Calculated properties

With DFT (r2SCAN), we obtain for ZrIrGa2 in No. 63 a shortest Ir–Ga distance of 2.53 angstrom and a shortest Zr–Ir distance of 2.78 angstrom.
With r2SCAN+U, we obtain for Ca5Cu2Ir2O12 in No. 1 a shortest Ir–O distance of 1.89 angstrom, a shortest Cu–O distance of 1.94 angstrom and a shortest Ca–O distance of 2.28 angstrom.
With DFT (r2SCAN), we obtain for K6TiF12 in No. 148 a shortest Ti–F distance of 1.88 angstrom, a smallest fluorine–fluorine separation d_min of 2.34 angstrom and a shortest K–F distance of 2.56 angstrom.
Calculations on Cu2PdGa in No. 123 with DFT (r2SCAN) yield a smallest copper–copper separation d_min of 2.61 angstrom and a shortest Pd–Ga distance of 2.61 angstrom.
With r2SCAN+rVV10, we obtain for Cs3TbAc2Se6 in No. 12 a shortest Tb–Se distance of 2.93 angstrom, a shortest Ac–Se distance of 3.11 angstrom and a shortest Cs–Se distance of 3.58 angstrom.
With r2SCAN+rVV10, we obtain for Rb2Hg2CrBr4 in No. 139 a shortest Cr–Br distance of 2.53 angstrom, a shortest Hg–Cr distance of 2.87 angstrom and a shortest Rb–Br distance of 3.58 angstrom.
With r2SCAN+rVV10, we obtain for IrClF4 in No. 4 a shortest Ir–F distance of 1.85 angstrom and a shortest Ir–Cl distance of 2.19 angstrom.
With r2SCAN+U, we obtain for RbBa2CeBr8 in No. 10 a shortest Ce–Br distance of 2.91 angstrom, a shortest Ba–Br distance of 3.15 angstrom and a shortest Rb–Br distance of 3.30 angstrom.
Calculations on VFeSi in No. 38 with DFT (r2SCAN) yield a shortest Fe–Si distance of 2.29 angstrom and a shortest V–Si distance of 2.48 angstrom.
With DFT (r2SCAN), we obtain for Nb3Ni4Ge4 in Immm a shortest Ni–Ge distance of 2.30 angstrom and a shortest Nb–Ge distance of 2.69 angstrom.
Calculations on FeRh2Zn in No. 225 with DFT (r2SCAN) yield a shortest Fe–Rh distance of 2.58 angstrom and a shortest Rh–Zn distance of 2.58 angstrom.
With DFT (r2SCAN), we obtain for SrLaInO4 in Pca21 a shortest In–O distance of 2.15 angstrom, a shortest La–O distance of 2.38 angstrom and a shortest Sr–O distance of 2.41 angstrom.
With DFT (r2SCAN), we obtain for La2Al3Ge in No. 166 a smallest aluminum–aluminum separation d_min of 2.85 angstrom, a shortest Al–Ge distance of 2.88 angstrom and a shortest La–Al distance of 3.32 angstrom.
With DFT (r2SCAN), we obtain for Sr2Pd7 in No. 166 a smallest palladium–palladium separation d_min of 2.70 angstrom and a shortest Sr–Pd distance of 3.11 angstrom.
With r2SCAN+rVV10, we obtain for SbH4PO4F6 in No. 15 a shortest H–O distance of 0.98 angstrom, a shortest P–O distance of 1.54 angstrom, a shortest H–F distance of 1.67 angstrom and a shortest Sb–F distance of 1.89 angstrom.
With r2SCAN+rVV10, we obtain for AgAlCr4Te8 in F-43m a shortest Al–Te distance of 2.65 angstrom, a shortest Cr–Te distance of 2.69 angstrom and a shortest Ag–Te distance of 2.72 angstrom.
With DFT (r2SCAN), we obtain for MgCu6In in No. 38 a smallest copper–copper separation d_min of 2.50 angstrom, a shortest Cu–In distance of 2.65 angstrom and a shortest Mg–Cu distance of 2.66 angstrom.
With r2SCAN+rVV10, we obtain for Na4SbI in No. 141 a shortest Na–Sb distance of 3.08 angstrom and a shortest Na–I distance of 3.34 angstrom.
With r2SCAN+rVV10, we obtain for CsAg2Sc3Te6 in C2/m a shortest Ag–Te distance of 2.79 angstrom, a shortest Sc–Te distance of 2.87 angstrom and a shortest Cs–Te distance of 3.94 angstrom.
With DFT (r2SCAN), we obtain for Sr2Pd3In in No. 194 a shortest Pd–In distance of 2.81 angstrom and a shortest Sr–Pd distance of 3.25 angstrom.
Calculations on Sc3CP in No. 63 with DFT (r2SCAN) yield a shortest Sc–C distance of 2.26 angstrom and a shortest Sc–P distance of 2.65 angstrom.
With DFT (r2SCAN), we obtain for ordered EuZnGe0.5Si0.5 in No. 187 a shortest Zn–Ge distance of 2.45 angstrom, a shortest Zn–Si distance of 2.45 angstrom and a shortest Eu–Zn distance of 3.25 angstrom.
With r2SCAN+U, we obtain for CeU3O8 in No. 65 a shortest U–O distance of 2.28 angstrom and a shortest Ce–O distance of 2.44 angstrom.
With r2SCAN+U+rVV10, we obtain for TiH2Br3 in P63/mmc a smallest hydrogen–hydrogen separation d_min of 0.75 angstrom and a shortest Ti–Br distance of 2.58 angstrom.
With DFT (r2SCAN), we obtain for Fe3Rh4 in No. 139 a shortest Fe–Rh distance of 2.53 angstrom.
Calculations on ordered Na0.375Li0.625Br in No. 166 with DFT (r2SCAN) yield a shortest Li–Br distance of 2.76 angstrom and a shortest Na–Br distance of 2.90 angstrom.
Calculations on CuCdBr4 in No. 14 with r2SCAN+rVV10 yield a shortest Cu–Br distance of 2.45 angstrom and a shortest Cd–Br distance of 2.72 angstrom.
With DFT (r2SCAN), we obtain for La3Cu2Al7 in R-3m a shortest Cu–Al distance of 2.54 angstrom, a smallest aluminum–aluminum separation d_min of 2.77 angstrom, a shortest La–Cu distance of 3.26 angstrom and a shortest La–Al distance of 3.31 angstrom.
With DFT (r2SCAN), we obtain for Mg5InGa in No. 123 a shortest Mg–Ga distance of 2.77 angstrom, a smallest magnesium–magnesium separation d_min of 3.16 angstrom and a shortest Mg–In distance of 3.18 angstrom.
Calculations on Ni12GeB5 in No. 71 with DFT (r2SCAN) yield a smallest boron–boron separation d_min of 1.78 angstrom, a shortest Ni–B distance of 1.98 angstrom and a shortest Ni–Ge distance of 2.38 angstrom.
Calculations on YbCu3Mn4O12 in Im-3 with r2SCAN+U yield a shortest Mn–O distance of 1.92 angstrom, a shortest Cu–O distance of 1.96 angstrom and a shortest Yb–O distance of 2.52 angstrom.
With DFT (r2SCAN), we obtain for Fe2Pt3Al in No. 65 a shortest Pt–Al distance of 2.62 angstrom and a shortest Fe–Pt distance of 2.63 angstrom.